Simulation summary

BaSrBi2O6 (Cm); SCAN+rVV10 (remark: doubtful: it includes the strain energy of another functional's geometry); excess enthalpy over a mechanical mixture of C2/m BaBiO3 and C2/m SrBiO3: 4.924 meV per atom